Within r²SCAN, a N self-interstitial next to P at the N position in hexagonal gallium nitride (charge 0, Cs symmetry, local vibrational mode: the 3rd highest of 4, shared by the defect's N and P, in a phonon gap) is found to have a share of the mode's kinetic energy (on the defect's N) of 0.47, a share of the mode's kinetic energy (on the defect's P) of 0.12, a share of the mode's kinetic energy (on a Ga 1.90 Å from the defect's N, the higher in share of 2 such) of 0.11, a share of the mode's kinetic energy (on a Ga 1.90 Å from the defect's N, the lower in share of 2 such) of 0.11, a share of the mode's kinetic energy (on a Ga 2.16 Å from the defect's P) of 0.07 and a share of the mode's kinetic energy (on a Ga 2.17 Å from the defect's P) of 0.02.
Al on La's site next to interstitial H in hexagonal La2O3 (P-3m1) (charge +1, C1 but nearly Cs symmetry, local vibrational mode: the 3rd highest of 7, shared by the defect's Al and H) was studied in r²SCAN, where its share of the mode's kinetic energy (on the defect's Al) equals 0.36, its share of the mode's kinetic energy (on an O 1.79 Å from the defect's Al, the higher in share of 2 such) equals 0.23, its share of the mode's kinetic energy (on the defect's H) equals 0.18, its share of the mode's kinetic energy (on an O 1.79 Å from the defect's Al, the lower in share of 2 such) equals 0.11, its share of the mode's kinetic energy (on an O 1.80 Å from the defect's Al) equals 0.03 and its angle of the motion from the c axis (for the defect's Al) equals 79 degrees.
A H interstitial next to As on the Ga site in zincblende gallium arsenide (charge +1, C3v symmetry, local vibrational mode: the highest of 2, mainly a stretch of As-H) was studied in r²SCAN, where its share of the mode's kinetic energy (on the defect's H) equals 0.99 and its angle of the motion from a ⟨111⟩ direction (for the defect's H) equals 0 degrees.
Within r²SCAN, B at the C position next to Al at the Si position in 4H-silicon carbide (4H polytype, charge +4, C3v symmetry, local vibrational mode: the 2nd highest of 2, mostly of atoms other than the defect's B, in a phonon gap) is found to have a share of the mode's kinetic energy (on a C 1.76 Å from the defect's B) of 0.19, a share of the mode's kinetic energy (on a C 1.77 Å from the defect's B) of 0.17, a share of the mode's kinetic energy (on a C 1.78 Å from the defect's B) of 0.15, a share of the mode's kinetic energy (on a nearby C, the highest in share of 3 such) of 0.08, a share of the mode's kinetic energy (on a nearby C, the 2nd highest in share of 3 such) of 0.04 and a share of the mode's kinetic energy (on a nearby C, the 3rd highest in share of 3 such) of 0.04.
Si at the Ga position next to Si at the Ga position in cubic gallium phosphide (charge 0, Cs symmetry, local vibrational mode: the 2nd highest of 6) was studied in r²SCAN (remark: the structure may be metastable in r2SCAN), where its share of the mode's kinetic energy (on the defect's Si with the shorter distance to its nearest P) equals 0.50, its share of the mode's kinetic energy (on a P 2.27 Å from the defect's Si, the higher in share of 2 such) equals 0.19, its share of the mode's kinetic energy (on a P 2.27 Å from the defect's Si, the lower in share of 2 such) equals 0.19, its share of the mode's kinetic energy (on the defect's Si with the longer distance to its nearest P) equals 0.07 and its angle of the motion from a ⟨110⟩ direction (for the defect's Si with the shorter distance to its nearest P) equals 0 degrees.
Al on Ge's site next to interstitial O in diamond-cubic Ge (Fd-3m) (at the measured lattice, charge -1, Cs symmetry, local vibrational mode: the 3rd highest of 4, mainly a stretch of Ge-Al) was studied in r²SCAN (remark: less sure, as it changed much with one k-point), where its share of the mode's kinetic energy (on the defect's Al) equals 0.74, its share of the mode's kinetic energy (on a Ge 2.41 Å from the defect's Al) equals 0.17, its share of the mode's kinetic energy (on a Ge 2.42 Å from the defect's Al, the higher in share of 2 such) equals 0.03, its share of the mode's kinetic energy (on a Ge 2.42 Å from the defect's Al, the lower in share of 2 such) equals 0.02 and its angle of the motion from a ⟨111⟩ direction (for the defect's Al) equals 4 degrees.
A C self-interstitial next to a C self-interstitial in cubic diamond (carbon) (charge -1, C1 symmetry, local vibrational mode: the 4th highest of 9 found about its light atoms) was studied in r²SCAN, where its share of the mode's kinetic energy (on the defect's C with the shorter distance to its nearest C) equals 0.45, its share of the mode's kinetic energy (on a C 1.36 Å from the defect's C) equals 0.23, its share of the mode's kinetic energy (on a C 1.40 Å from the defect's C) equals 0.12, its share of the mode's kinetic energy (on a C 1.28 Å from the defect's C) equals 0.11 and its angle of the motion from a ⟨111⟩ direction (for the defect's C with the shorter distance to its nearest C) equals 12 degrees.
A H interstitial next to Al at the Zn position in sphalerite (zinc sulfide) (charge 0, C3v symmetry, local vibrational mode: the 3rd highest of 5, 2-fold degenerate) was studied in r²SCAN, where its share of the mode's kinetic energy (on the defect's Al) equals 0.57, its share of the mode's kinetic energy (on an S 2.31 Å from the defect's Al, the highest in share of 3 such) equals 0.12, its share of the mode's kinetic energy (on an S 2.31 Å from the defect's Al, the 2nd highest in share of 3 such) equals 0.12 and its share of the mode's kinetic energy (on an S 2.31 Å from the defect's Al, the 3rd highest in share of 3 such) equals 0.12.
Si at the Zr position next to Sc at the Zr position in monoclinic zirconia (charge -1, C1 symmetry, local vibrational mode: the 2nd highest of 3) was studied in r²SCAN, where its share of the mode's kinetic energy (on an O 1.65 Å from the defect's Si) equals 0.36, its share of the mode's kinetic energy (on an O 1.66 Å from the defect's Si) equals 0.26, its share of the mode's kinetic energy (on an O 1.64 Å from the defect's Si) equals 0.22 and its share of the mode's kinetic energy (on the defect's Si) equals 0.12.
O on P's site next to P on In's site in zinc-blende InP (F-43m) (charge +1, C3v symmetry, local vibrational mode: the 6th highest of 7 found about its light atoms, in a phonon gap) was studied in r²SCAN (remark: further local modes may be missing), where its share of the mode's kinetic energy (on an In 2.17 Å from the defect's O, the 3rd highest in share of 3 such) equals 0.02 and its angle of the motion from a ⟨111⟩ direction (for the defect's P) equals 2 degrees.
B on Si's site in Si2N2O (Cmc21) (charge +1, C1 symmetry, local vibrational mode: the 2nd highest of 3, mostly of atoms other than the defect's B, in a phonon gap) was studied in r²SCAN, where its share of the mode's kinetic energy (on an N 1.59 Å from the defect's B) equals 0.26, its share of the mode's kinetic energy (on an N 1.64 Å from the defect's B) equals 0.24, its share of the mode's kinetic energy (on an N 1.58 Å from the defect's B) equals 0.21 and its share of the mode's kinetic energy (on the defect's B) equals 0.08.
Within r²SCAN, a H interstitial next to W at the Hf position in ordered Hf0.5Zr0.5O2 (Pc) (polar orthorhombic phase, Hf and Zr in alternate (001) planes, charge -1, C1 symmetry, local vibrational mode: the 3rd highest of 3) is found to have a share of the mode's kinetic energy (on the defect's H) of 0.87 and a share of the mode's kinetic energy (on an O 2.11 Å from the defect's H) of 0.06.
O at the As position in zincblende aluminum arsenide (charge -1, Cs symmetry, local vibrational mode: the 8th highest of 8, mostly of atoms other than the defect's O, in a phonon gap) was studied in r²SCAN, where its share of the mode's kinetic energy (on a nearby As, the 3rd highest in share of 3 such) equals 0.04.
Interstitial H in ZnTe (F-43m) (charge +1, C3v symmetry, local vibrational mode: the highest of 2, mainly a stretch of Te-H) was studied in r²SCAN, where its share of the mode's kinetic energy (on the defect's H) equals 0.99 and its angle of the motion from a ⟨111⟩ direction (for the defect's H) equals 0 degrees.
In on Ga's site next to Si on Ga's site in beta-Ga2O3 (C2/m) (charge +1, at a 6-fold site of Ga and a 4-fold site of Ga, C1 symmetry, local vibrational mode: the 2nd highest of 4) was studied in r²SCAN, where its share of the mode's kinetic energy (on an O 1.64 Å from the defect's Si) equals 0.41, its share of the mode's kinetic energy (on the defect's Si) equals 0.37 and its share of the mode's kinetic energy (on an O 1.66 Å from the defect's Si) equals 0.11.
Within r²SCAN, a H interstitial next to Re at the W position in 2H-tungsten diselenide (P6_3/mmc) (2H polytype, at the measured lattice, charge 0, C2v symmetry, local vibrational mode: the 2nd highest of 3) is found to have a share of the mode's kinetic energy (on the defect's H) of 0.99 and an angle of the motion from the c axis (for the defect's H) of 90 degrees.